{"formula": "wurtz-stannite Cu2MnSiS4", "xc": "r²SCAN+rVV10", "net spin moment [Bohr magnetons per atom]": 0.62}